First-principles data

bare TiN(100), Mo(CO)6 adsorbed on a full inhibitor layer of acetylacetone (enol) (bound by Hacac → C5H7O2* + ½ H2; 3.4 per nm²), 1.78 nm² cell; r2SCAN+rVV10 (remark: its electronic state is in doubt); closest approach of the molecule's O to any inhibitor H atom: 2.62 Å; h(Mo) of the precursor above the uppermost heavy atom of the unperturbed layer: 3.9 Å; net Bader charge on the adsorbed molecule: -0.12 e